compound & space group & case & theory & remark & average DOS within approximately ±0.2 eV of the Fermi level [states/eV per atom] \\
\hline
tetragonal SrZnIn2Sn & I4mm & (100) slab, film thickness 7.1 Å & HSE06 & doubtful & 0.337 \\